DFT results

## ScGa3O6 (P2_1/m, monoclinic)
r2SCAN meta-GGA results
E_form: -2.52 eV atom⁻¹

## Lu2NiO4 (P21/c)
r2SCAN+U results
E_form: -3.08 eV atom⁻¹

## Mg3SbP (P2_12_12, orthorhombic)
r2SCAN+rVV10 results
E_form: -0.62 eV atom⁻¹

## NbCuSiSb (Cmcm, orthorhombic)
r2SCAN+rVV10 results
E_form: -0.31 eV atom⁻¹

## PtWSe4 (P21/m)
r2SCAN+rVV10 results
E_form: -0.45 eV atom⁻¹

## YFe2BeSi (I4mm, tetragonal)
r2SCAN meta-GGA results
E_form: -0.31 eV atom⁻¹

## CoGaGe2 (R-3m, rhombohedral)
r2SCAN meta-GGA results
E_form: -0.01 eV atom⁻¹

## ScTi14FeC15H (I-4m2)
DFT (PBEsol) results
E_form: -0.78 eV atom⁻¹